Calculated properties

formula  case  theory  remark  Bader charge of the reacting Cu atom at the transition state [e]  Bader charge of the reacting C atom at the transition state [e]  Bader charge of the reacting H atom at the transition state [e]
clean (111) surface of copper  reaction Ru(EtCp)(dmpd) → C14H19Ru* + H* (by C-H scission; Ru(EtCp)(dmpd) = (2,4-dimethylpentadienyl)(ethylcyclopentadienyl)ruthenium) at a full inhibitor layer of acetylacetone (enol) (bound by Hacac → C5H7O2* + ½ H2; 2.7 per nm²), less one molecule per cell,, 1.48 nm² cell  r2SCAN+rVV10  the inhibitors move aside, over an unknown barrier  0.21  -0.30  -0.08